Formula & Symmetry & Case & Method & Remark & Formation energy E_f [eV] \\
\hline
WO3 & Pm-3m & neutral O interstitial, 32-atom cell, O-rich & DFT (PBEsol) & - & 3.50 \\
PdTeSe & No. 156 & Pd_Se⁰ center, pure-element reservoirs, 27-atom supercell & DFT-LDA & doubtful & 0.50 \\
ZrWN2 & No. 143 & V_W⁰ center (site 3 of 3), pure-element reservoirs, 36-atom supercell & LAK & doubtful: it includes the strain energy of another functional's geometry & 3.10 \\
ordered GaP0.4As0.6 & No. 8 & V_As⁰ center (site 1 of 2), pure-element reservoirs, 30-atom supercell & MACE-MPA-0 (machine-learned potential) & - & 2.66 \\
Al₂SbBi & No. 115 & neutral Al on the Bi site, relative to the pure elements, supercell of 32 atoms & PET-MAD-S 1.6 (machine-learned potential) & - & 2.06 \\
CdTe & P3m1 & neutral Cd vacancy, 36-atom cell, Cd-rich & DFT (PBEsol) & - & 2.46 \\
ordered InP0.75Sb0.25 & No. 38 & V_In⁰ center (next to 3 P and 1 Sb), pure-element reservoirs, 32-atom supercell & DFT (PBEsol) & - & 1.84 \\
ordered Mg2Hf0.5Zr0.5O4 & No. 12 & Hf_Mg⁰ center (6-fold site), pure-element reservoirs, 28-atom supercell & PET-OMat-S+D3(BJ) (machine-learned potential) & - & 1.27 \\
ordered W0.5Mo0.5Si2 & No. 59 & V_Mo⁰ center, pure-element reservoirs, 24-atom supercell & MACE-MPA-0 (machine-learned potential) & - & 3.36 \\
TaMo3N4 & No. 187 & V_Mo⁰ center (site 2 of 2), pure-element reservoirs, 32-atom supercell & DFT (PBEsol) & - & 1.03 \\
ordered GaAs0.25P0.25Sb0.5 & No. 6 & P_i⁰ center, pure-element reservoirs, 32-atom supercell & PET-OMat-S+D3(BJ) (machine-learned potential) & - & 1.81 \\
BeCd4Zn3Te8 & Pm & neutral Cd vacancy (site 4 of 4), 32-atom cell, from the pure elements & DFT-LDA & doubtful & 1.89 \\
ordered In0.75Ga0.25Te0.25Se0.75 & No. 156 & V_Se⁰ center (site 3 of 3), pure-element reservoirs, 32-atom supercell & PBE+D3(BJ) & - & 2.35 \\
In2GaPAs2 & No. 115 & O_i⁰ center, pure-element reservoirs, 24-atom supercell & DFT-LDA & doubtful: it includes the strain energy of another functional's geometry & -2.11 \\
ordered InSe0.5S0.5 & No. 187 & S_i⁰ center, pure-element reservoirs, 32-atom supercell & PET-OMAD-S (machine-learned potential) & doubtful: it includes the strain energy of another functional's geometry & -0.07 \\
Al4PAsSb2 & R3m & neutral As vacancy, 32-atom cell, from the pure elements & DFT (PBE) & - & 3.57 \\
AlBNP & No. 160 & Al_P⁰ center, pure-element reservoirs, 28-atom supercell & DFT-LDA & doubtful: it includes the strain energy of another functional's geometry & 3.94 \\
ordered In0.2Al0.8P0.6As0.4 & No. 160 & As_P⁰ center (next to 4 Al), pure-element reservoirs, 40-atom supercell & AM05 & doubtful: it includes the strain energy of another functional's geometry & 0.19 \\
ordered InAs0.6Sb0.4 & No. 8 & As_Sb⁰ center (site 1 of 2), pure-element reservoirs, 30-atom supercell & DFT (PBE) & doubtful: it includes the strain energy of another functional's geometry & -0.53 \\
ordered Sn0.25Si0.25Ge0.5 & No. 6 & V_Sn⁰ center (site 1 of 3), pure-element reservoirs, 24-atom supercell & PW91 & doubtful: it includes the strain energy of another functional's geometry & 1.63 \\
ZnAl2 & P-3m1 & neutral Zn vacancy, 24-atom cell, Zn-rich & PET-MAD-S 1.6 (machine-learned potential) & - & 0.44 \\
molybdenum mononitride (MoN) & No. 194 & N_i⁰ center, 32-atom cell, N-rich growth conditions & TPSS & doubtful: it includes the strain energy of another functional's geometry & 4.92 \\
Ni8CO & No. 123 & B_i⁰ center, pure-element reservoirs, 40-atom supercell & DFT (PBEsol) & - & -0.50 \\
In2AlP2As & No. 156 & P_In⁰ center (next to 3 As and 1 P), pure-element reservoirs, 24-atom supercell & PBE+D3(BJ) & doubtful: it includes the strain energy of another functional's geometry & 1.85 \\
ordered PtS0.4Se1.6 & No. 164 & Pt_Se⁰ center (site 2 of 4), pure-element reservoirs, 45-atom supercell & optB88-vdW & doubtful: it includes the strain energy of another functional's geometry & 0.65 \\
SnSi4Ge5 & Cm & neutral Ge interstitial, 30-atom cell, from the pure elements & DFT (PBEsol) & doubtful: it includes the strain energy of another functional's geometry & 3.11 \\
barium disulfide (BaS2) & No. 15 & V_S⁰ center, 24-atom cell, S-rich growth conditions & MACE-MPA-0+D3(BJ) (machine-learned potential) & - & 0.96 \\
Sb2STe2 & No. 160 & S_Sb⁰ center (3-fold site), pure-element reservoirs, 35-atom supercell & PET-OMat-S+D3(BJ) (machine-learned potential) & - & 1.36 \\
In2AlSbAs2 & No. 119 & V_Al⁰ center, (001) biaxial strain ε = -3% (indexed on the ordered crystal's axes), 30 atoms per cell, elemental reference states & DFT (PBE) & doubtful & 2.89 \\
TaSnS2 & P63/mmc & neutral Ta vacancy, 32-atom cell, from the pure elements & DFT (r2SCAN) & - & 4.59 \\
ordered In0.8Al0.2As & No. 8 & V_In⁰ center (site 2 of 4), pure-element reservoirs, 30-atom supercell & DFT (PBE) & doubtful & 3.09 \\
NiCuAl & No. 156 & Al_Ni⁰ center, pure-element reservoirs, 27-atom supercell & RPBE & doubtful: it includes the strain energy of another functional's geometry & -0.38 \\